When a Hf atom (bonded to 6 O at 1.95 to 2.32 Å; 3.4 Å from the defect's centre; 1.4 Å into the monoclinic HfO2 from the interface) at an O vacancy with added 2 H (charge +4; 0.1 Å into the amorphous SiO2 from the interface) in a stack of m-HfO$_2$(001) on a-SiO$_2$ is calculated with HSE06 hybrid DFT (remark: one small model of the interface; the passivant doesn't stay bonded at the defect), the ground-state Hf partial charge from intrinsic atomic orbitals is 1.61 e.

We ran HSE06 hybrid DFT on a Hf atom (bonded to 5 O at 1.96 to 2.27 Å; 2.9 Å from the defect's centre; 0.9 Å into the amorphous SiO2 from the SiO2/HfO2 interface nearest the channel's upper face) at an O vacancy (charge +2; 0.5 Å into the amorphous SiO2 from the SiO2/HfO2 interface nearest the channel's upper face) in a stack of HfO2/SiO2 on Si(001) (remark: one small model of the interface; includes a wider rearrangement of the stack; the defect has rebonded away from its first site) and found that its ground-state Hf partial charge from intrinsic atomic orbitals is 1.71 e.